According to HSE06 hybrid DFT, BiTeBr in Pnma has a computed smallest direct band-gap energy Eg,dir of 1.79 eV. Experimentally, BiTeBr (P3m1) has a smallest direct gap of 0.59 eV (absorption edge).